Simulation summary

Calculations on the (11-20) surface of CaY2Te3 (P-3m1) (6.5 Å film) with PBEsol yield a work function of 2.98 eV.

Calculations on a neutral As vacancy (site 2 of 2) in In2Al5P5As2 (R3m) (42-atom cell) with r2SCAN yield a cell spin magnetic moment of 1 μB and a largest local spin magnetic moment μ_spin of 0.086 μB.

With r2SCAN, we obtain for Ti2RuPt5 (Pbam) a D(E) averaged from about 0.4 eV below to about 0.4 eV above E_F of 0.502 states/eV per atom.

With PBEsol, we obtain for ZnHgBa4Cu2O8 (I4/mmm) an E_f of -1.80 eV atom⁻¹.